First-principles data

| Crystal | Symmetry | Method | Remark | Formation energy from the elements [eV/atom] |
|---|---|---|---|---|
| TiSnTaS6 | Cm | HSE06+D3(BJ) | doubtful: it includes the strain energy of another functional's geometry | -1.10 |